First-principles data

Compound & System & Theory & Remark & Out-of-plane electric field in the film (negative if it opposes the polarization) [MV/cm] \\
\hline
ferroelectric Pca2_1 Hf$_{0.5}$Zr$_{0.5}$O$_2$(001) film sandwiched between Mo(110) electrodes under short-circuit conditions & 8 cation planes thick, ordered alloy, bcc Mo strained to fit the film, single domain, polarization counted from cubic fluorite, with In in place of all the outermost cations and 1/2 O removed for each outermost cation at its top interface, polarized away from the top interface & RPBE on r2SCAN+rVV10 geometries & not checked against measurements; an interface reacted & -10.1 \\
ferroelectric Pca2_1 Hf$_{0.5}$Zr$_{0.5}$O$_2$(001) film sandwiched between W(110) electrodes under short-circuit conditions & sharp-interface monodomain model, 10 cation planes, ordered alloy supercell, W (bcc, Im-3m) strained to the film's in-plane cell, cubic fluorite reference for P & LDA on r2SCAN+rVV10 geometries & not checked against measurements & 1.9 \\
shorted parallel-plate capacitor made of (0001)-oriented WZ Al$_{0.86}$B$_{0.14}$N and (111)-oriented, nitrogen-terminated NbN electrodes & t = 8 cation layers, cation-ordered alloy (minority species in zigzag chains), NbN (B1) strained to lattice-match the film, monodomain state & LDA on r2SCAN+rVV10 geometries & not checked against measurements; an electrode reconstructed; an interface reacted & -5.5 \\
a shorted capacitor of wurtzite GaN (0001) between V-ended VN(111) electrodes & 8 cation planes thick, rock-salt VN strained to fit the film, single domain & PBEsol on r2SCAN+rVV10 geometries & not checked against measurements; an interface reacted; carriers spilled into the film in r2SCAN+rVV10, so barriers and fields reflect a pinned band edge, not the interface & 11.0 \\